At the HISS + one-dimensional multiphonon theory with HSE06 coupling level, a pair made of C incorporated on the Si sublattice and Ti incorporated on the Si sublattice in β-trisilicon tetranitride (N↑ − N↓ equivalent to 1 μB at q = -1 and 0 μB at q = -2, higher-lying local minimum at q = -2) (remark: it has rearranged away from the named sites; a lower electronic state was found; one vibration describes it poorly; such values missed their lab check badly, and real capture can be far faster) shows a direct multiphonon electron capture cross-section at room temperature, charge state -1 of 8.8e-18 cm².
At the DD-r2SCAN + one-dimensional multiphonon theory with HSE06 coupling level, Mn incorporated on the Si sublattice in zinc-blende carborundum (M_tot = 3 μ_B at q = 0, M_tot = 4 μ_B at q = -1) (remark: from an extrapolated curve; other routes probably dominate; such values missed their lab check badly, and real capture can be far faster) shows a direct non-radiative multiphonon capture cross-section for holes at room temperature, defect initially in charge state -1 of 2.3e-22 cm².
At the HSE06 + one-dimensional multiphonon theory level, a pair made of Ga incorporated on the Al sublattice and the N vacancy in 2H-aluminium nitride (M_tot = 0 μ_B at q = +3, M_tot = 1 μ_B at q = +2) (remark: other routes probably dominate; the repulsion is overstated; such values missed their lab check badly, and real capture can be far faster) shows a direct non-radiative multiphonon capture cross-section for holes at room temperature, defect initially in charge state +2 of 8e-22 cm², a direct non-radiative multiphonon capture cross-section for holes at 150 K, defect initially in charge state +2 of 2.1e-23 cm², a direct non-radiative multiphonon capture cross-section for holes at 450 K, defect initially in charge state +2 of 4.2e-21 cm², a hole trapping coefficient at room temperature via direct multiphonon emission, trap charge state +2 prior to capture of 7.4e-15 cm³/s and an activation energy of the hole capture cross section near 300 K for charge state +2 of 0.12 eV.
At the DD-r2SCAN + one-dimensional multiphonon theory with HSE06 coupling level, a pair made of the Ge vacancy and a H interstitial defect in zinc-blende SiGe (ordered alloy, total magnetic moment 1 μB for q = 0 and 0 μB for q = -1) (remark: the same atoms are lower as another defect; the spin is unsure; a lower electronic state was found; the carrier changes its orbital on the way; from an extrapolated curve; such values missed their lab check badly, and real capture can be far faster) shows a direct multiphonon electron capture cross-section at room temperature, charge state 0 of 4.7e-16 cm².
At the HISS + one-dimensional multiphonon theory with HSE06 coupling level, Fe on Zr's site in monoclinic ZrO2 (P21/c) (net spin 5 μB at charge +1 and 4 μB at charge 0) (remark: the spin is unsure; a lower electronic state was found; the host also self-traps holes; near or past the s-wave limit, so it only shows fast capture; such values missed their lab check badly, and real capture can be far faster) shows a direct non-radiative multiphonon capture cross-section for holes at room temperature, defect initially in charge state 0 of 4.6e-14 cm².
According to HISS + one-dimensional multiphonon theory with HSE06 coupling, a pair made of Al incorporated on the Ga sublattice and the Zn vacancy in indium gallium zinc oxide (InGaZnO4) (P2/m, no. 10) (cation-ordered structure, total magnetic moment 1 μB for q = +1 and 0 μB for q = 0) (remark: one charge is never the lowest (negative U); from an extrapolated curve; such values missed their lab check badly, and real capture can be far faster) has a direct non-radiative multiphonon capture cross-section for holes at room temperature, defect initially in charge state 0 of 7.1e-15 cm².
According to DD-r2SCAN + one-dimensional multiphonon theory with HSE06 coupling, a pair made of Si incorporated on the Hf sublattice and the O vacancy in hafnium zirconate (HfZrO4) (Pc, no. 7) (on the O sublattice with 2 Hf and 1 Zr neighbours, average bond length 2.11 Å, total magnetization 1 μB for q = +1 and 0 μB for q = 0, in a metastable structure at q = +1) (remark: it has rearranged away from the named sites; one charge is never the lowest (negative U); the host also self-traps holes; such values missed their lab check badly, and real capture can be far faster) has a direct non-radiative multiphonon capture cross-section for holes at room temperature, defect initially in charge state 0 of 3.5e-22 cm².
At the HSE06 + one-dimensional multiphonon theory level, Sb incorporated on the Zn sublattice in wurtzite zinc monoxide (N↑ − N↓ equivalent to 0 μB at q = +3 and 1 μB at q = +2, higher-lying local minimum at q = +2) (remark: one charge is never the lowest (negative U); from an extrapolated curve; near or past the s-wave limit, so it only shows fast capture; such values missed their lab check badly, and real capture can be far faster) shows a direct multiphonon electron capture cross-section at room temperature, charge state +3 of 2.3e-11 cm², a direct multiphonon electron capture cross-section at 150 K, charge state +3 of 4.8e-11 cm², a direct multiphonon electron capture cross-section at 450 K, charge state +3 of 1.4e-11 cm², an electron trapping coefficient at room temperature via direct multiphonon emission, trap charge state +3 prior to capture of 0.00054 cm³/s and an Eσ for electron capture near 300 K, initial charge state q = +3 of -0.03 eV.
At the HISS + one-dimensional multiphonon theory with HSE06 coupling level, a pair made of a Ga antisite on the As site and the As vacancy in cubic gallium monoarsenide (N↑ − N↓ equivalent to 0 μB at q = +1 and 1 μB at q = 0, higher-lying local minimum at q = 0) (remark: from an extrapolated curve; other routes probably dominate; such values missed their lab check badly, and real capture can be far faster) shows a direct multiphonon electron capture cross-section at room temperature, charge state +1 of 3.2e-15 cm².
According to r2SCAN + one-dimensional multiphonon theory with HSE06 coupling, Rh incorporated on the Mg sublattice in magnesium monoxide (MgO) (Fm-3m, no. 225) (M_tot = 0 μ_B at q = +1, M_tot = 1 μ_B at q = 0) (remark: from an extrapolated curve; other routes probably dominate; depends on where the coupling is taken; such values missed their lab check badly, and real capture can be far faster) has a direct multiphonon electron capture cross-section at room temperature, charge state +1 of 1.2e-15 cm².
At the HSE06 + one-dimensional multiphonon theory level, a pair made of Be incorporated on the Ga sublattice and F incorporated on the N sublattice in wurtzite gallium mononitride (M_tot = 1 μ_B at q = 0, M_tot = 0 μ_B at q = -1) (remark: one charge is never the lowest (negative U); such values missed their lab check badly, and real capture can be far faster) shows a direct multiphonon electron capture cross-section at room temperature, charge state 0 of 1.7e-14 cm², a direct multiphonon electron capture cross-section at 150 K, charge state 0 of 7.4e-15 cm², a direct multiphonon electron capture cross-section at 450 K, charge state 0 of 2.3e-14 cm², an electron trapping coefficient at room temperature via direct multiphonon emission, trap charge state 0 prior to capture of 4.4e-07 cm³/s and an Eσ for electron capture near 300 K, initial charge state q = 0 of 0.02 eV.
According to HISS + one-dimensional multiphonon theory with HSE06 coupling, a pair made of W incorporated on the Hf sublattice and a H interstitial defect in monoclinic hafnium(IV) oxide (M_tot = 1 μ_B at q = -2, M_tot = 0 μ_B at q = -3) (remark: such values missed their lab check badly, and real capture can be far faster) has a direct multiphonon electron capture cross-section at room temperature, charge state -2 of 4.2e-19 cm².
At the HSE06 + one-dimensional multiphonon theory level, vanadium (V, which isn't a vacancy) on B's site in BN (F-43m) (net spin 2 μB at charge 0 and 3 μB at charge -1) (remark: such values missed their lab check badly, and real capture can be far faster) shows a direct multiphonon electron capture cross-section at room temperature, charge state 0 of 2.9e-14 cm², a direct multiphonon electron capture cross-section at 150 K, charge state 0 of 4.2e-14 cm², a direct multiphonon electron capture cross-section at 450 K, charge state 0 of 2.2e-14 cm², an electron trapping coefficient at room temperature via direct multiphonon emission, trap charge state 0 prior to capture of 5.2e-07 cm³/s and an Eσ for electron capture near 300 K, initial charge state q = 0 of -0.02 eV.
At the r2SCAN + one-dimensional multiphonon theory with HSE06 coupling level, vanadium incorporated on the Al sublattice in corundum (aluminum(III) oxide) (M_tot = 0 μ_B at q = +2, M_tot = 1 μ_B at q = +1) (remark: such values missed their lab check badly, and real capture can be far faster) shows a direct non-radiative multiphonon capture cross-section for holes at room temperature, defect initially in charge state +1 of 3e-19 cm².
At the DD-r2SCAN + one-dimensional multiphonon theory with HSE06 coupling level, Ti incorporated on the Sn sublattice in cassiterite (tin(IV) oxide) (M_tot = 1 μ_B at q = +1, M_tot = 0 μ_B at q = 0) (remark: other routes probably dominate; such values missed their lab check badly, and real capture can be far faster) shows a direct multiphonon electron capture cross-section at room temperature, charge state +1 of 1.6e-24 cm².
At the DD-r2SCAN + one-dimensional multiphonon theory with HSE06 coupling level, Zn on Y's site in cubic Y2O3 (Ia-3) (on the Y site with 6 O neighbours at a mean 2.28 Å, net spin 1 μB at charge 0 and 0 μB at charge -1) (remark: the same atoms are lower as another defect; the host also self-traps holes; from an extrapolated curve; such values missed their lab check badly, and real capture can be far faster) shows a direct non-radiative multiphonon capture cross-section for holes at room temperature, defect initially in charge state -1 of 2.5e-15 cm².